Computed values

HISS gives O interstitial near the m-ZrO2(001)/a-SiO2 interface (depth of 4.1 Å in amorphous SiO2 from interface 1, 2 Si neighbor(s) in charge state 0, 2 Si neighbor(s) in charge state -2) (remark: one site in one model; a metastable level in HSE06; includes a wider rearrangement of the stack; the defect moves or rebonds away from this site; not converged with the cell's size; its depth differs with its charge; the same calculation in HSE06 missed its lab check) a defect level (-1/-2) measured from the valence band edge of monoclinic ZrO2 of 2.70 eV.